AM05 predicts that Al6FeGe2 (space group No. 189) has a formation energy of -0.12 eV/atom.